Calculated properties

- C7H6N2 dissolved in water, singlet, protonated at ring N; ligand, in any protonation state: benzimidazole: ωB97M-V/SMD//B3LYP-D4 with 12 explicit outer waters mean total intrinsic atomic orbital charge on the outer waters -0.07 e
- disilicon dinitride oxide (Si2N2O) in Cmc2_1, Al substitutional on Si next to a N monovacancy, charge +1, spin 1/2, about C1 symmetry, nucleus: Si with 1 O at 1.59 Å and 2 N at 1.69 to 1.70 Å, with the most spin: PBEsol on HSE06 geometries (remark: this charge is never the stable one; not fully relaxed; the isotropic part lacks core polarization) isotropic ²⁹Si hyperfine coupling a -239 MHz, axial ²⁹Si hyperfine coupling b (A∥ = a + 2b) -26.0 MHz
- HfF4(100) with one added HfF4 unit, reaction Hf* + 4 F* + 2 Hacac(g) → HfF2(acac)2(g) + 2 HF(g) at the added Hf atom (originally bonded to 6 F), surface unit cell of 1.52 nm²: r2SCAN+rVV10 (remark: this method missed its lab check on which materials etch) overall reaction energy per atom removed 1.54 eV
- SrIn2 in P6_3/mmc, at the r2SCAN equilibrium geometry: HSE06 product ρλ of resistivity and mean free path (constant mean free path, along a) 90.7 ×10⁻¹⁶ Ω m², product ρλ of resistivity and mean free path (constant mean free path, along c) 213 ×10⁻¹⁶ Ω m², product ρλ of resistivity and mean free path (constant mean free path, from the conductivity's mean over directions) 112 ×10⁻¹⁶ Ω m²
- amorphous InGaZnO4, Zn atom (bonded to 4 O; 3.67 Å from the defect) at interstitial H (charge +1; as a hydroxyl; nearest metals In at 2.4 Å, In at 2.7 Å, Zn at 2.8 Å, Ga at 2.8 Å and In at 2.9 Å): r²SCAN (remark: not checked against measurements; a learned potential made the glass; without the cell's charged background, about 0.2 eV higher per unit of positive charge; with the core hole its sign may differ) initial-state Zn 1s binding-energy shift (relative to its element's mean in the defect-free film) -0.37 eV, initial-state Zn 1s binding-energy shift (relative to the same atom without the defect) 0.14 eV
- a-TiO2 slab with 4.1 surface OH per nm², reaction O-H* + Ru(EtCp)(NC4H4) → O-Ru(EtCp)* + pyrrole (Ru(EtCp)(NC4H4) = (ethylcyclopentadienyl)(pyrrolyl)ruthenium), 1.46 nm² surface unit cell: rev-vdW-DF2//r2SCAN+rVV10 (remark: r2SCAN+rVV10 missed its lab check on barriers; one patch of a glass that a learned potential made) activation barrier (from the adsorbed state) 0.90 eV, transition-state energy (relative to the separated reactants) -0.64 eV
- amorphous indium-zinc oxide (5:1 In:Zn), O atom (bonded to 4 In at 2.17 to 2.31 Å) (the lower in coupling of 2 such), pristine structure from quench run 2: HSE06 on r2SCAN geometries (remark: such values missed their lab check; a learned potential made the glass) quadrupole coupling C_Q of ¹⁷O -2.55 MHz
- a-SiO2 slab with 4.1 surface OH per nm², MoF6 adsorbed on a full inhibitor layer of bis(dimethylamino)dimethylsilane (bound by SiMe2(NMe2)2 + H* → SiC4H12N* + C2H7N; 2.1 per nm²), 1.45 nm² surface unit cell: transition-state theory on optB88-vdW//r2SCAN+rVV10 (remark: not checked against measurements; one patch of a glass that a learned potential made; the slab has a lower form; with estimated vibrations) Arrhenius activation energy of molecular desorption (400 °C) 0.68 eV, log10 of the rate constant of molecular desorption in s⁻¹ (250 °C) 8.8, log10 of the rate constant of molecular desorption in s⁻¹ (400 °C) 10.3, log10 of the rate constant of molecular desorption in s⁻¹ (550 °C) 11.2